According to r2SCAN+rVV10, the reaction SnCl4(g) → SnCl3* + Cl* (dissociative adsorption; SnCl3 goes to the Sn atom and Cl to the Ge atom) at neighbouring atoms of two dimers in one row (bare Ge and bare Sn) on otherwise H-covered Ge(001)-2×1 (2.56 nm² cell) (remark: not checked against measurements) has an energy change on going from the separated reactants to the product of -2.55 eV.
At the RPBE//rev-vdW-DF2 level, the reaction Ru(Me-amd)2* → Ru(Me-amd)* + Me-amd* on Al/Ru-terminated RuAl(110) (Me-amd: N,N'-dimethylacetamidinate) (remark: this method puts whole depositions too far uphill) shows a surface reaction energy ΔE, each adsorbate in its own cell of -0.47 eV.
At the rev-vdW-DF2//r2SCAN+rVV10 level, the ligand transfer O* + SOF2 → O-SOF* + F*, which hands F to a top Mg atom (originally bonded to 5 O) on MgO(100) at zero adsorbate coverage (1.41 nm² supercell) (remark: not checked against measurements; a halogen has also taken the site of a surface O; its electronic state is in doubt; other bonds change too) shows an energy change from the separated reactants to the product of -1.07 eV.
At the optB88-vdW//rev-vdW-DF2 level, the reaction Ir(hfac)* + O* → Ir* + CF3C(O)2CHC(CF3)O* on Ir(100) (hfac: hexafluoroacetylacetonate) (remark: this method puts whole depositions too far uphill) shows a surface reaction energy ΔE, each adsorbate in its own cell of 0.43 eV.
According to RPBE//rev-vdW-DF2, the reaction Mo(N(CH3)2)2* → Mo(N(CH3)2)* + N(CH3)2* on Mo/Si-terminated tetragonal MoSi2(110) (remark: this method puts whole depositions too far uphill) has a surface reaction energy ΔE, each adsorbate in its own cell of 0.45 eV.
At the r2SCAN+rVV10 level, the etch step (*O)2Si(OH)2 + H2O(g) + H2O(g) → (*O)Si(OH)3 + *OH + H2O(g) (H2O breaking the Si-O back bond, with a second H2O as the proton's relay) on amorphous SiO2 with an OH coverage of 4.1 nm⁻² (Si site with initial Si–O bond lengths of 1.60, 1.63, 1.64 and 1.64 Å, cell area 1.45 nm²) (remark: not checked against measurements; one patch of a glass that a learned potential made; one site of one small amorphous model; the surface is metastable, as it has a lower form) shows a reaction energy from the separated reactants to the separated products of -0.20 eV, a lowest reaction energy found among the sites, separated reactants to separated products of -0.47 eV and a reaction energy before product desorption, relative to the separated reactants of -0.96 eV.
According to optB88-vdW//rev-vdW-DF2, the reaction Mo(PhEt)2* + O* → Mo(PhEt)* + cyclo[C(CH2CH3)CHCH(O)CHCHCH]* on Mo(111) (PhEt: ethylbenzene) (remark: this method puts whole depositions too far uphill; an adsorbate's ring lies on the surface, and has nearly left its metal) has a surface reaction energy ΔE, each adsorbate in its own cell of -1.85 eV.
At the r2SCAN+rVV10//rev-vdW-DF2 level, CHC* dissociation to C2* + H* on the Ti5Si3(0001) surface exposing both Si and Ti (remark: not checked against measurements; run without spin, with rev-vdW-DF2's change with spin added; the program warned about an electronic state; an adsorbed atom has sunk below the surface) shows a surface reaction energy ΔE, each adsorbate in its own cell of -1.44 eV.
At the rev-vdW-DF2 level, the step Al(C2H5)Cl* → AlCl* + C2H5* on the θ phase of CuAl2, (101) facet, Al/Cu-terminated (remark: this method puts whole depositions too far uphill) shows a surface reaction energy ΔE, each adsorbate in its own cell of 0.08 eV.
According to r2SCAN+rVV10//rev-vdW-DF2, the reaction Hf(CH3)(NH2)Cp2* + H* → Hf(NH2)Cp2* + CH4* on Hf/N-terminated HfN(100) (remark: this method puts whole depositions too far uphill) has a surface reaction energy ΔE, each adsorbate in its own cell of 0.06 eV.
According to r2SCAN+rVV10, the reaction Nb-O + HCl → Nb-Cl + H-O of one molecule with one Nb-O bond in Nb2O5 in non-crystalline form (2 typical bonds, averaged) (remark: this method missed its lab check on reaction energies; a learned potential made the glass; the search is unsure in glasses with a metal; many such bonds gave no path; at some sites the attacked bond doesn't fully break; at some sites it includes a lasting rearrangement of the glass) has a Δ_rE relative to the infinitely separated molecule and glass, negative if exoergic of 0.08 eV.
According to rev-vdW-DF2, the elementary step CH3CHCH* + * → CH2CHCH* + H* on Ni2Al3(10-11) with Al termination (remark: not checked against measurements) has a surface reaction energy ΔE, each adsorbate in its own cell of -0.33 eV.
At the RPBE//r2SCAN+rVV10 level, the reaction O-H* + O-SiH2Cl* → (O)2SiH2* + HCl (later ligand exchange; following O-H* + SiH2Cl2 → O-SiH2Cl* + HCl; the grafted Si is bonded to one O of the surface) on hydroxylated (0001) surface of α-Al2O3 with a bridging OH density of 15.3 nm⁻² (1.37 nm² supercell) (remark: not checked against measurements) shows a reaction energy to separated products at the most favorable site found of 0.41 eV.
At the r2SCAN+rVV10//rev-vdW-DF2 level, the reaction Al(Me-amd)(CH3)2* → Al(CH3)2* + Me-amd* on Al/Cu-terminated η2-CuAl(001) (axes b < c < a) (Me-amd: N,N'-dimethylacetamidinate) (remark: this method puts whole depositions too far uphill) shows a surface reaction energy ΔE, each adsorbate in its own cell of -0.17 eV.
At the r2SCAN on r2SCAN+rVV10 geometries level, the reaction Y-O + HBr → Y-Br + H-O of one molecule with one Y-O bond in amorphous Y2O3 (at one 2.21 Å bond picked as typical, with the attacked Y bonded to 6 O, and the leaving O to 4 Y at angles of 100°, 104° and 123° to the bond) (remark: the same calculation in r2SCAN+rVV10 missed its lab check on reaction energies; a learned potential made the glass; other bonds change too; the search is unsure in glasses with a metal; the molecule falls apart with no barrier; the attacked bond doesn't fully break) shows a Δ_rE relative to the infinitely separated molecule and glass, negative if exoergic of 0.11 eV.
At the r2SCAN+rVV10 level, the reaction PH2C(CH3)3(g) → PH2* + C(CH3)3* (dissociative adsorption; PH2 goes to the Ge rest atom and C(CH3)3 to the Ge adatom) at an adatom and the nearest rest atom (bare Ge and bare Ge) on adatom-reconstructed clean Ge(111)-2×2 (1.66 nm² supercell) (remark: not checked against measurements; other bonds change too) shows an energy change on going from the separated reactants to the product of -1.23 eV.
According to r2SCAN on r2SCAN+rVV10 geometries, the reaction Ge-S + HCl → Ge-Cl + H-S of one molecule with one Ge-S bond in GeS2 in non-crystalline form (representative scissile bond of 2.21 Å, attacked Ge center 4-fold coordinated by S, departing S 2-fold by Ge with a bond angle of 98°) (remark: the same calculation in r2SCAN+rVV10 missed its lab check on reaction energies; a learned potential made the glass; other bonds change too) has a Δ_rE relative to the infinitely separated molecule and glass, negative if exoergic of 0.33 eV.
According to rev-vdW-DF2//r2SCAN+rVV10, the etch step (*N)2SiF2 + CH3F(g) → (*N)SiF3 + *N(CH3) (CH3F breaking the Si-N back bond; once the site has reacted with 1 HF; the site also has a dative bond to *NH2) on β-Si3N4(0001) with 6.0 F and 6.0 NH per nm² (1.50 nm² cell) (remark: not checked against measurements; other bonds change too) has a reaction energy from separated reactants to product at the most favorable site found of -0.08 eV.
At the RPBE//r2SCAN+rVV10 level, the reaction WCl5 → WCl4* + Cl* (dissociative adsorption) on adsorbate-free Ta(110) (1.23 nm² supercell) (remark: not checked against measurements; other bonds change too) shows an energy change on going from the separated reactants to the product of -6.66 eV.
According to rev-vdW-DF2, the reaction CH4* → CH3* + H* on Ru(10-15) precovered with 7.4 CH3 per nm² (1.35 nm² cell) (remark: not checked against measurements) has a surface reaction energy ΔE, each adsorbate in its own cell of 0.53 eV.
According to r2SCAN+rVV10, the reaction Si-O + HF → Si-F + H-O of one molecule with one Si-O bond in Na2Si2O5 in non-crystalline form (minimum over the sampled bonds of this type) (remark: this method missed its lab check on reaction energies; a learned potential made the glass; the search is unsure in glasses with a metal; the attacked bond doesn't fully break) has a Δ_rE relative to the infinitely separated molecule and glass, negative if exoergic of -1.46 eV.
At the r2SCAN+rVV10//rev-vdW-DF2 level, the elementary step SiH3OC(CH3)(CHC(CH3)(O))(ads) → acac(ads) + SiH3(ads) on the Pt(111) surface (acac: acetylacetonate) (remark: not checked against measurements; a lower, chelated state may have been missed) shows a surface reaction energy ΔE, each adsorbate in its own cell of -0.50 eV.
At the optB88-vdW//rev-vdW-DF2 level, the decomposition of SiHF* into SiH* and F* over Ni/Si-terminated NiSi(010) (lattice constants ordered b < a < c) (remark: not checked against measurements) shows a surface reaction energy ΔE, each adsorbate in its own cell of -0.19 eV.
At the r2SCAN+rVV10//rev-vdW-DF2 level, the reaction Zr(MeCp)2* → Zr(MeCp)* + (MeCp)* on Al-terminated D023-ZrAl3(110) (remark: this method puts whole depositions too far uphill) shows a surface reaction energy ΔE, each adsorbate in its own cell of -0.39 eV.